Simulation summary

Compound & Space group & Case & Theory & Remark & Isotropic ²⁹Si hyperfine coupling a [MHz] & Axial ²⁹Si hyperfine coupling b (A∥ = a + 2b) [MHz] \\
\hline
silicon & - & Zn at a substitutional site next to a Fe interstitial, charge -1, spin 3/2, about C3v symmetry, nucleus: Si with 4 Si at 2.34 to 2.37 Å, 4.44 Å from the atom with the most spin, mean of 6 alike & r²SCAN on HSE06 geometries & the isotropic part lacks core polarization & -3.04 & -0.44 \\
alpha-quartz silica & - & O vacancy defect, charge +1, spin 1/2, about C1 symmetry, nucleus: Si with 3 O at 1.62 Å, with the most spin & PBEsol on HSE06 geometries & this charge is never the stable one; the isotropic part lacks core polarization & -1141 & -53.9 \\
4H-silicon carbide & - & W-on-Si substitution, 4H polytype, charge +1, spin 1/2, on the quasi-cubic site of Si, about Cs symmetry, nucleus: Si with 4 C at 1.87 to 1.91 Å, 3.06 Å from the atom with the most spin, mean of 2 alike & PBEsol on HSE06 geometries & the isotropic part lacks core polarization & -19.2 & -0.87 \\
β-silicon nitride & P6_3/m & Ga-on-Si substitution, charge 0, spin 1/2, about Cs symmetry, nucleus: Si with 4 N at 1.72 to 1.74 Å, 4.22 Å from the atom with the most spin, mean of 2 alike & PBEsol on HSE06 geometries & the isotropic part lacks core polarization & 1.74 & -0.11 \\